Simulation summary

* cubic Ga4AsP3 (No. 215), hole carriers: r²SCAN+SOC 300 K Seebeck coefficient when doped to 1e+18 carriers per cubic centimeter 477 μV K⁻¹, 300 K Seebeck coefficient when doped to 1e+19 carriers per cubic centimeter 286 μV K⁻¹, 300 K Seebeck coefficient when doped to 1e+20 carriers per cubic centimeter 131 μV K⁻¹, 300 K Seebeck coefficient when doped to 1e+21 carriers per cubic centimeter 42 μV K⁻¹
* Ca2Ni12As7 (P-6): DFT (PBEsol) phonon energy at 50% accumulation of the 77 K electrical resistivity 12 meV
* β-Li3AsO4: DFT (r2SCAN) frequency of the most intense Raman mode 809 cm-1, integrated intensity of the strongest Raman line as a percentage of the total 35, differential Raman cross section per unit volume of the strongest line 72 ×10⁻⁹ per cm per sr, spectrally integrated Raman efficiency (all bands) 200 ×10⁻⁹ per cm per sr, mean ε∞ 2.66
* rhombohedral SrBi2Se4 (No. 166), evaluated at temperature T = 600 K: r²SCAN+rVV10 median free path ℓ of the phonons that carry heat 12 nm, κ-weighted median phonon speed 1.5 km s⁻¹, τ_median of heat-conducting phonons 7.6 ps
* rhombohedral Ca2TaWO6 (No. 146), evaluated at temperature T = 300 K: r²SCAN+U lattice heat conductivity 3.3 W m-1 K-1, lattice thermal conductivity κl in the absence of isotopic disorder 3.3 W m-1 K-1, lattice thermal conductivity κL for 100 nm grains 2.6 W m-1 K-1, thermal diffusivity α (lattice only) 1.2 mm²/s, heat capacity at constant volume (Cv) 2.64 MJ/(m³ K), heat-capacity-weighted relative anharmonic linewidth (% of phonon frequency) 4.2
* tetragonal Gd2CuO4 (No. 139): DFT (r2SCAN) dν/dP of the highest-wavenumber mode 6.4 cm-1/GPa, Grüneisen constant of the highest-frequency vibration 1.77, γ_min for phonon modes with ω ≥ 50 cm-1 0.99, elastic bulk modulus 153 GPa
* Ag2CdSiSe4 (I-42m), electrons: HSE06+SOC 600 K Seebeck coefficient when doped to 1e+18 carriers per cubic centimeter -340 μV K⁻¹, 600 K Seebeck coefficient when doped to 1e+19 carriers per cubic centimeter -158 μV K⁻¹, 600 K Seebeck coefficient when doped to 1e+20 carriers per cubic centimeter -49 μV K⁻¹
* rhombohedral Ba3LaRhO6 (No. 167): DFT (r2SCAN) centroid of the Ba-projected phonon DOS 106 cm-1, centroid of the La-projected phonon DOS 147 cm-1, centroid of the Rh-projected phonon DOS 224 cm-1, centroid of the O-projected phonon DOS 343 cm-1
* cubic Ga4Sb3As (No. 215): r²SCAN+SOC (remark: The undoped crystal's own electrons and holes change the coefficient by 10 μV/K or more up to 10¹⁹ per cm³ at 300 K, up to 10¹⁹ at 600 K and up to 10²⁰ at 900 K, and the second set's often at heavier doping and lower temperature too. Those values, of which some even have their sign reversed, hang on the overlap, and on giving electrons and holes the same relaxation time. r2SCAN can close a real gap. HSE06 gives these bands a gap of 0.27 eV) intrinsic electrical conductivity divided by the relaxation time at 300 K 1.2 ×10¹⁸ per Ω m s, intrinsic electrical conductivity divided by the relaxation time at 600 K 2.4 ×10¹⁸ per Ω m s, intrinsic electrical conductivity divided by the relaxation time at 900 K 4.1 ×10¹⁸ per Ω m s
* X1-Gd2SiO5, evaluated at temperature T = 300 K: DFT (r2SCAN) third-order force as a percentage of the second-order force for classical thermal displacements 13, four-phonon scattering as a percentage of all scattering of heat-carrying phonons 16, Wigner coherence term as a percentage of total κL 30
* Rh2S3 (Pbcn), holes: HSE06+SOC 600 K Seebeck coefficient when doped to 1e+18 carriers per cubic centimeter 547 μV K⁻¹, 600 K Seebeck coefficient when doped to 1e+19 carriers per cubic centimeter 352 μV K⁻¹, 600 K Seebeck coefficient when doped to 1e+20 carriers per cubic centimeter 183 μV K⁻¹, 600 K Seebeck coefficient when doped to 1e+21 carriers per cubic centimeter 105 μV K⁻¹
* β-Li3PO4: DFT (r2SCAN) minimum P–O interatomic distance 1.54 Å, minimum Li–O interatomic distance 1.91 Å
* Sr6Y2Al4O15 (C2): DFT (r2SCAN) largest ωLO among the polar modes 928 cm-1
* Zr5SiSb3 (P63/mcm): DFT (r2SCAN) ωp 2.6 eV, root-mean-square Fermi velocity 0.35 ×10⁶ m/s, spin-summed density of states at the Fermi energy 0.43 per eV per atom, electron–phonon coupling constant λ 0.35, transport electron-phonon coupling constant 0.34, energy below which phonons contribute 50% of the transport coupling constant λtr 18 meV
* Mg5TeSe4 (I-4m2), at 300 K: r²SCAN+rVV10 lattice heat conductivity 11 W m-1 K-1, lattice thermal conductivity κl in the absence of isotopic disorder 12 W m-1 K-1, lattice thermal conductivity κL for 100 nm grains 6.1 W m-1 K-1, thermal diffusivity α (lattice only) 8.2 mm²/s, heat capacity at constant volume (Cv) 1.40 MJ/(m³ K), heat-capacity-weighted relative anharmonic linewidth (% of phonon frequency) 0.74
* rhombohedral Ca2LaNbO6 (No. 146): DFT (r2SCAN) spontaneous polarization 68.3 μC/cm2, upper bound on the polarization switching barrier 47.2 meV atom⁻¹, upper bound on the polar well depth 30.1 meV atom⁻¹, upper bound on the theoretical polarization switching field 27.1 MV/cm, total-energy difference E(nonpolar reference) − E(polar) 30.1 meV atom⁻¹